Simulation summary

formula, system, theory, remark, "d33,f (clamped film, out-of-plane) [pm/V]"
w-AlN:Gd with Gd at 8.33% of cation sites, "(0001) film at -1% biaxial strain, one quasi-random Al44Gd4N48 cell, single domain", r2SCAN, the same calculation in r2SCAN+rVV10 missed its lab check, 3.86
"beryllium-doped Hf0.5Zr0.5O2 in the polar Pca2_1 phase, Be on 3.12% of cation sites with compensating V_O on 1.56% of O sites", "(001) film at 0% biaxial strain, one quasi-random Zr16Hf15BeO63 cell, single domain, axis 1 the long one and 3 along the polarization as counted from fluorite", LDA, not checked against measurements, -4.14
polar orthorhombic (Pca21) ZrO2, "(101) film at 0% biaxial strain, single domain, axis 1 the long one and 3 along the polarization as counted from fluorite", r2SCAN+rVV10, not checked against measurements, -4.14
"HfO2 (polar orthorhombic, No. 29) doped with Al and Nb on 6.25% and 6.25% of the cation sites respectively", "(001) film at -2% biaxial strain, one quasi-random Hf28Al2Nb2O64 cell, single domain, axis 1 the long one and 3 along the polarization as counted from fluorite", r2SCAN+rVV10, not checked against measurements, -1.91
"aluminum-doped ZrO2 in the polar Pca2_1 phase, Al on 6.25% of cation sites with compensating V_O on 1.56% of O sites", "(111) film at +2% biaxial strain, one quasi-random Zr30Al2O63 cell, single domain, axis 1 the long one and 3 along the polarization as counted from fluorite", r2SCAN, not checked against measurements; functionals disagree widely, 1.54
w-AlN:Sc with Sc at 16.7% of cation sites, "(0001) film at 0% biaxial strain, one quasi-random Al40Sc8N48 cell, single domain", LDA, not checked against measurements, 8.12
polar orthorhombic (Pca21) HfO2 with Ca on 3.12% of the cation sites and compensating vacancies on 1.56% of the O sites, "(001) film at -3% biaxial strain, one quasi-random Hf31CaO63 cell, single domain, axis 1 the long one and 3 along the polarization as counted from fluorite", r2SCAN, not checked against measurements; functionals disagree widely, -0.62
wurtzite-type AlN with calcium substituted on 16.7% and titanium on 16.7% of the cation sites, "(0001) film at -2% biaxial strain, one quasi-random Al32Ca8Ti8N48 cell, single domain", PBEsol, the same calculation in r2SCAN+rVV10 missed its lab check, 4.62
polar orthorhombic (Pca21) HfO2 with Ce on 12.5% of the cation sites, "(111) film at -2% biaxial strain, one quasi-random Hf28Ce4O64 cell, single domain, axis 1 the long one and 3 along the polarization as counted from fluorite", PBEsol, not checked against measurements, -3.36
"lanthanum-doped ZrO2 in the polar Pca2_1 phase, La on 6.25% of cation sites with compensating V_O on 1.56% of O sites", "(001) film at +1% biaxial strain, one quasi-random Zr30La2O63 cell, single domain, axis 1 the long one and 3 along the polarization as counted from fluorite", r2SCAN+rVV10, not checked against measurements, -5.89
w-Al0.67Sc0.33N:Y with Y at 8.33% of cation sites, "(0001) film at -3% biaxial strain, one quasi-random Al28Sc16Y4N48 cell, single domain", r2SCAN+rVV10, this method missed its lab check, 6.77
w-GaN:B with B at 16.7% of cation sites, "(0001) film at 0% biaxial strain, one quasi-random Ga40B8N48 cell, single domain", LDA, the same calculation in r2SCAN+rVV10 missed its lab check; functionals disagree widely, -3.83
"gadolinium-doped ZrO2 in the polar Pca2_1 phase, Gd on 6.25% of cation sites with compensating V_O on 1.56% of O sites", "(001) film at 0% biaxial strain, one quasi-random Zr30Gd2O63 cell, single domain, axis 1 the long one and 3 along the polarization as counted from fluorite", PBEsol, not checked against measurements, -3.20
"barium-doped ZrO2 in the polar Pca2_1 phase, Ba on 3.12% of cation sites with compensating V_O on 1.56% of O sites", "(001) film at +3% biaxial strain, one quasi-random Zr31BaO63 cell, single domain, axis 1 the long one and 3 along the polarization as counted from fluorite", LDA, not checked against measurements, -8.35
w-AlN:Gd with Gd at 33.3% of cation sites, "(0001) film at -2% biaxial strain, one quasi-random Al32Gd16N48 cell, single domain", r2SCAN, the same calculation in r2SCAN+rVV10 missed its lab check, 4.70
"Hf0.5Zr0.5O2 (polar orthorhombic, No. 29) doped with Y and Ta on 6.25% and 6.25% of the cation sites respectively", "(001) film at +2% biaxial strain, one quasi-random Hf14Zr14Y2Ta2O64 cell, single domain, axis 1 the long one and 3 along the polarization as counted from fluorite", r2SCAN, not checked against measurements, -7.12